DFT results

Task: estimate the DFT (r2SCAN) result for HgZn2O3 (Fdd2).
Answer: density of electronic states at εF 0.005 per eV per atom

Q: What does DFT (r2SCAN) give for NbSi (Cmcm)?
A: The bulk modulus is 196 GPa.